Computed values

When a neutral C atom on Si's site in clean Si(001)-2×1, strained by +3.0% in its plane (simulation cell of area 2.51 nm²) is calculated with HSE06-D3(BJ)//r²SCAN+rVV10 (remark: a bare dimer is flat rather than buckled in some state; its electronic state is in doubt; its k-points omit Γ, so the gap may be too wide; on this stretched face a flat dimer may be lower), the computed E_g,slab (surface states included), C in the outermost atomic layer is 0.57 eV, the slab HOMO level with C in the outermost atomic layer, relative to vacuum is -5.20 eV, the vacuum-aligned LUMO of the slab with carbon in the top atomic layer is -4.63 eV, the computed slab band gap including surface states, C in the second atomic layer is 0.55 eV, the E_HOMO of the slab with C in the second atomic layer, referenced to the vacuum level is -5.21 eV and the LUMO level of the slab with C one layer below the top atomic layer (vacuum level = 0) is -4.65 eV.

We ran r²SCAN on F at the Σ11 (113)[1-10] symmetric tilt grain boundary in fcc Au (substituting for Au 1.4 Å from the boundary plane, one solute atom per 0.71 nm²) (remark: this method missed its lab check) and found that its solute binding energy relative to a substitutional site in bulk Au, negative if bound is -0.12 eV.

We ran r²SCAN on HSE06 geometries on the N(P)-v(Ga) complex in zinc-blende gallium monophosphide (charge -2, spin 1/2, about C1 symmetry, nucleus: P with 3 Ga at 2.34 to 2.37 Å, with the most spin) (remark: the isotropic part lacks core polarization) and found that its ³¹P isotropic hyperfine interaction a_iso is 550 MHz and its dipolar ³¹P hyperfine coupling T (A∥ = A_iso + 2T) is 124 MHz.

We ran r²SCAN on a freestanding [110]-oriented nanowire, 1.04 nm in diameter, of cubic tantalum(IV) carbide (space group Fm-3m) (24 atoms per unit cell, composition Ta12C12, T = 300 K, transport along the wire axis, projected onto atomic spheres) (remark: another spin state competes) and found that its relative contribution of under-coordinated atoms to the ballistic conductance is 78.0 %.

When the second transition state in the aqueous cleavage of the Ti-O bond of Ti(OH)3-OTi(OH)3 (a cluster model of TiO2) by F⁻ (no further explicit waters, etchant at 1 mol/L, a path on which the metal first binds the new group; at this point: Ti-O breaks) is calculated with B3LYP-D4/C-PCM, the r(Ti–O_leaving) is 2.944 Å and the imaginary frequency magnitude is 83 cm⁻¹.

When the reactant complex of the gas-phase oxidative addition Ir(acac)(CO) + HBr → IrH(acac)Br(CO) (singlet; acac: acetylacetonate) is calculated with ωB97X-D3(BJ), the S − ΣS(free reactants) at 298 K, 1 bar is -142.3 J/(mol K) and the sum of Hirshfeld atomic charges Σq over the fragment from reactant 1 is -0.25 e.

We ran rev-vdW-DF2 on the reaction Rh(EtCp)(chd)* → Rh(cyclo[C(CHCH3)CHCHCHCH])(chd)* + H* on Rh(211) precovered with 1.1 (EtCp) per nm² (1.78 nm² cell, chd: 1,3-cyclohexadiene) (remark: DFT didn't follow the whole path) and found that its TS C···H distance (bond cleavage) is 1.44 Å, its absolute value of the transition-state imaginary frequency, frozen slab is 726 cm⁻¹, its net Bader charge on the adsorbate in the activated complex is -0.29 e and its ZPVE correction to the forward barrier height is -0.17 eV.

We ran HISS on an N dangling bond (backed by two Si) with added H near the interface of Si3N4 on the polar faces of GaN (3.4 Å into the amorphous Si3N4 from interface 2, the N face, (000-1), of GaN against Si3N4) (remark: one site in one model; shallow levels aren't counted; a lower structure may be missing; a form with H as a separate proton is probably lower) and found that its stable charge from the valence band maximum to the conduction band minimum of GaN is 0.00 e.

We ran r²SCAN+rVV10 on the band of the Mo-O stretch of O bonded to Mo (mixed with the Si-O stretch of O bonded to Mo and Si; the lower in wavenumber of 2 such; one mode per cell) at the reacting site after the step O-MoOCl3* + H → O-MoOCl2* + HCl (earlier: MoOCl4 binds at O-H and loses Cl as HCl) on α-cristobalite SiO2(101) with 4.9 single silanols per nm² (1.6 nm² cell) (remark: not checked against measurements; the product may have lower forms) and found that its infrared intensity I_⊥ (per cell, field perpendicular to the surface plane) is 370 km/mol.

We ran RPBE on Mg substituting for Si at the (011) twin boundary in MnP-type NiSi (one solute atom per 0.66 nm²) (remark: not checked against measurements) and found that its impurity segregation energy at the most favourable site with respect to a substitutional lattice site in bulk NiSi (negative = exothermic) is 0.08 eV.

We ran r²SCAN+rVV10 on the etch step (*Si)2(*SiCl)SiCl + Cl(g) → (*Si)(*SiCl)SiCl2 + *Si• (Cl• breaking the Si-Si back bond; biaxially strained by +2%) on Si(100)-(2×1) passivated with one Cl per dimer atom (two per dimer) (cell area 1.23 nm²) (remark: without the halogen atom's spin-orbit coupling) and found that its zero-point correction to the adsorption energy before reaction is 0.01 eV and its change in zero-point energy from the separated reactants to the product is 0.03 eV.

When Ca(Si) in orthorhombic titanium disilicide (space group Fddd) is calculated with RPBE on r²SCAN geometries (remark: not checked against measurements), the dissolution energy of Ca with elemental bulk Ca and Si as reference states is 3.05 eV.